DFT results

r2SCAN+rVV10 gives the NbGa3(101)/CaPtO3(010) interface (remark: this method failed a lab check: work of separation) a work of separation of 3.94 J/m². r2SCAN+rVV10 gives the Sb(0001)/CaTe(100) interface a shortest distance across of 3.43 Å and an interface dipole of 0.389 eV. r2SCAN+rVV10 gives the Ag2BaGeS4(110)/rhombohedral Al2O3(0001) interface a work of separation of 0.898 J/m², a shortest distance across of 2.26 Å and an interface dipole of 1.06 eV. r2SCAN+rVV10 gives P63/mmc Dy(0001) on Fm-3m SnTe(100), fit 2 (remark: this method failed a lab check: work of separation) a work of separation of 2.30 J/m². HSE06 with r2SCAN's spin-orbit shift gives a vertical WSe2/WS2 heterostructure of monolayers a theoretical lower sheet's gap of 2.04 eV and a theoretical upper sheet's gap of 1.72 eV. r2SCAN+rVV10 predicts that the YNi2(111)/Cr2O3(0001) interface has a shortest distance across of 2.20 Å and an interface dipole of 0.370 eV. r2SCAN+rVV10 predicts that the ScGe2(010)/Zr2InN(0001) interface has a work of separation of 4.42 J/m², a shortest distance across of 2.67 Å and a contact potential of 0.532 eV. r2SCAN+rVV10 with HSE06 band edges gives Fm-3m MgO(100) on P212121 KAs(001) a valence offset (film less substrate) of -3.25 eV and a conduction offset (film less substrate) of 2.10 eV. r2SCAN gives the interface between Nb3Ta and amorphous Al2O3 (remark: a learned potential made the glass) a work function of the parted electrode of 3.77 eV and a unrelaxed work of separation of 2.80 J/m². r2SCAN+rVV10 gives the In(001)/IrO2(101) interface, coincidence cell 4 a work of separation of 2.50 J/m², a shortest distance across of 2.19 Å and a contact potential of -1.32 eV. r2SCAN+rVV10 with HSE06 band edges predicts that the GaS(0001)/WSe2(0001) interface has a valence offset (film less substrate) of -1.01 eV and a conduction offset (film less substrate) of -0.152 eV. r2SCAN+rVV10 with HSE06 band edges predicts that the zinc-blende BN(110)/t-HfO2(100) interface, coincidence cell 4 has a valence offset (film less substrate) of 1.20 eV and a conduction offset (film less substrate) of 0.691 eV. r2SCAN+rVV10 predicts that the fcc Co(100)/AlGaN2(010) [wurtzite (10-10)] interface has a shortest distance across of 2.03 Å and an interface dipole of -0.0264 eV. r2SCAN gives Ni2 O6 Sb1 Sc1 (#146) a shear modulus of 90 GPa and a Young's modulus of 234 GPa. r2SCAN predicts that a NiSi2 contact to GaSb(110) has an interface energy of 0.977 J/m². r2SCAN+rVV10 with HSE06 band edges predicts that a vertical BiOCl/In2Se3-oct heterostructure of monolayers (remark: this method failed a lab check: barrier for holes) has a hole barrier from the lower sheet into the upper of 1.28 eV. r2SCAN+rVV10 gives the LiOH(001)/BiOCl(001) interface a work of separation of 0.175 J/m², a shortest distance across of 2.48 Å and an interface dipole of -0.0531 eV. r2SCAN+rVV10 predicts that SrPt2Bi2 (P21/m) has a work of adhesion to sapphire(0001) by r2SCAN+rVV10 of 1.23 J/m², an energy of the interface with sapphire(0001) by r2SCAN+rVV10 of 1.68 J/m² and a wetting ratio with sapphire(0001) by r2SCAN+rVV10 of 0.78. r2SCAN+rVV10 with HSE06 band edges gives Cr(110) in contact with ZrO2(110) (polar orthorhombic hafnia structure) an electron barrier of 1.36 eV. r2SCAN+rVV10 predicts that the body-centered cubic W(110)/AgScO2(01-12) interface, coincidence cell 2 (remark: this method failed a lab check: work of separation) has a work of separation of 2.44 J/m². r2SCAN+rVV10 with HSE06 band edges predicts that P42/nmc ZrO2(100) on Fd-3m Ca2Ta2O7(110), fit 2 has a valence offset (film less substrate) of -1.08 eV and a conduction offset (film less substrate) of 0.905 eV. r2SCAN+rVV10 predicts that the ZnFe2O4(100)/Cu2CdSiTe4(001) interface has a work of separation of 1.07 J/m², a shortest distance across of 1.85 Å and an interface dipole of 1.36 eV. r2SCAN+rVV10 predicts that I41/amd MoB(001) on F-43m InAs(100) has a shortest distance across of 2.10 Å and an interface dipole of -0.696 eV. r2SCAN+rVV10 with HSE06 band edges gives the ZrGeO4(001)/Lu2Ti2O7(100) interface a valence offset (film less substrate) of 0.157 eV and a conduction offset (film less substrate) of 1.71 eV.